Simulation summary

Bi2NiO6 (P42/mnm)
functional: DFT (PBEsol)
density of electronic states g(E) within roughly 0.4 eV on either side of the Fermi level: 0.374 states/eV per atom
degree of spin polarisation around EF: 22.54 %

Al2Nb2Ti (P4/mbm), neutral H interstitial defect, 30-atom cell, chemical potentials of the pure elements
functional: HSE06 hybrid DFT
remark: doubtful: it includes the strain energy of another functional's geometry
formation energy: -1.08 eV

stannite-type CdCu2SiTe4, Cd-site As, 1 out of 4
functional: r2SCAN+D3(BJ)-ATM
substitution energy: 2.32 eV

TaNb2Ru5 (Pbam), W substituting for Ta, 1 in 4
functional: rev-vdW-DF2
density of electronic states g(E) within roughly 0.4 eV on either side of the Fermi level: 0.551 states/eV per atom

Cr2MgTe4 (Fd-3m), neutral Cu interstitial defect, 28-site supercell
functional: HSE06 hybrid DFT
calculated HOMO-LUMO gap: 0.000 eV
total spin moment per cell: 25 Bohr magnetons
maximum atom-resolved spin moment: 3.478 Bohr magnetons

Mo2GaC MAX phase (P63/mmc), Ru substituting for Mo, 1 in 16
functional: r2SCAN+rVV10
density of electronic states g(E) within roughly 0.4 eV on either side of the Fermi level: 0.558 states/eV per atom

Cu8Au2Ge, (100)-cut slab, slab thickness of about 13 Å, indexed in the ordered cell, Au atoms nearest the surface replaced with Pt
functional: DFT (PBEsol)
work function φ: 5.10 eV

hexagonal CoMnGe (P63/mmc), Co-site Au, 1 out of 12
functional: DFT (PBEsol)
density of electronic states g(E) within roughly 0.4 eV on either side of the Fermi level: 0.772 states/eV per atom
degree of spin polarisation around EF: -12.31 %
maximum atom-resolved spin moment: 2.728 Bohr magnetons

B2 PtSc (Pm-3m)
functional: HSE12
calculated energy band gap: 0.00 eV
lab value: band gap 0 eV (CsCl type, a metal, no gap)

ZnCo3 (10-10) (R-3m), 5.1-Å-thick slab
functional: HSEsol
density of electronic states g(E) within roughly 0.2 eV on either side of the Fermi level: 0.249 states/eV per atom
degree of spin polarisation around EF: 16.36 %
maximum atom-resolved spin moment: 2.160 Bohr magnetons

AlW (1 0 0) (P4/nmm), 13.0-Å-thick slab
functional: HSE06 hybrid DFT
work function φ: 4.17 eV

Ni4Pd5Co2 (P2/m)
functional: DFT (PBEsol)
density of electronic states g(E) within roughly 0.4 eV on either side of the Fermi level: 1.268 states/eV per atom
degree of spin polarisation around EF: -51.69 %
maximum atom-resolved spin moment: 1.891 Bohr magnetons

La4Ga2Al (R-3m), (10-11) surface, 4.4 Å film
functional: HSE06 hybrid DFT
density of electronic states g(E) within roughly 0.2 eV on either side of the Fermi level: 0.993 states/eV per atom

Al2O3 (1 1 0) (C2/c), 9.3-Å-thick slab
functional: optPBE-vdW
electron affinity χ: 4.11 eV
lab value: Al2O3 (phase not stated): electron affinity 1.92 eV

Se8Te3O (C2)
functional: M06-2X
median photon energy of the optical transitions: 5.505 eV

Pb4S2SeTe (P-1), neutral Pb vacancy (next to 3 S and 3 Se), 32-atom cell, chemical potentials of the pure elements
functional: r2SCAN-L
remark: doubtful: it includes the strain energy of another functional's geometry
formation energy: 2.50 eV

Zn4CdMgP4 (C2/m)
functional: DFT (PBEsol)
bulk modulus: 81 GPa

Au2Rb2SeTe (0 1 0) (Amm2), 7.0-Å-thick slab
functional: DFT-LDA
remark: doubtful: the cells may differ in a second way, such as a distortion that only some of them made, so their differences needn't come from the stated change
ionization potential: 4.65 eV

Cd7Se2Te5 (R3m), Cd-site Au (site 4 of 7), 1 out of 21
functional: DFT (PBEsol)
remark: doubtful: the moment doesn't fit the electron count, so bands are partly filled on this k-mesh
total spin moment per cell: 0.535 Bohr magnetons
maximum atom-resolved spin moment: 0.077 Bohr magnetons

Ga5As3Sb2 (I-4m2), neutral Sb vacancy, 30-atom cell, chemical potentials of the pure elements
functional: DFT-LDA
formation energy: 2.75 eV

Ge3SSeTe (Cm), neutral Se vacancy, 24-atom cell
functional: HSE06@PBE
calculated max. energy gap near EF: 0.557 eV
calculated HOMO-LUMO gap: 0.557 eV

In6ZnSiN8 (P-42m), Si-site Al, 1 out of 4
functional: r2SCAN+rVV10
remark: doubtful
total spin moment per cell: 1 Bohr magnetons

Zr3PdNi3As4 (Pm), neutral As vacancy (next to 2 Ni, 2 Pd and 3 Zr), 33-atom cell
functional: HSE06 hybrid DFT
density of electronic states g(E) within roughly 0.4 eV on either side of the Fermi level: 0.294 states/eV per atom

MgSO4 (1 1 0) (I41/amd), 7.0-Å-thick slab
functional: HISS
calculated energy band gap: 8.05 eV

Co6Fe5Ge (Immm), neutral Co vacancy (next to 7 Fe and 1 Ge), 24-atom cell, chemical potentials of the pure elements
functional: MACE-MPA-0 (machine-learned potential)
formation energy: 1.43 eV

Sn3O4 (P21/c), O-site Br (site 1 of 2), 1 out of 16
functional: optB88-vdW
remark: doubtful: it includes the strain energy of another functional's geometry
substitution energy: 3.50 eV

Al4AuCuSc6 (I4/mmm)
functional: r2SCAN meta-GGA
bulk modulus: 88 GPa

A15 Nb3Si (Pm-3n), Ta substituting for Nb, 1 in 24
functional: optB86b-vdW
remark: doubtful: it includes the strain energy of another functional's geometry
substitution energy: 0.16 eV

Ga3In3As2Sb4 (P3m1), neutral As antisite on the Ga site (site 1 of 3), 36-site supercell
functional: DFT (PBEsol)
calculated HOMO-LUMO gap: 0.000 eV

PtSr2H6 (Cmce)
functional: optB88-vdW
calculated minimum direct band gap: 1.448 eV

PtCu3 (Pm-3m), Mg substituting for Pt, 1 in 8
functional: HISS
density of electronic states g(E) within roughly 0.4 eV on either side of the Fermi level: 0.178 states/eV per atom

AgNa2SbCl6 (R3), neutral Na vacancy (site 1 of 2), 40-atom cell, chemical potentials of the pure elements
functional: DFT (PBEsol)
formation energy: 3.28 eV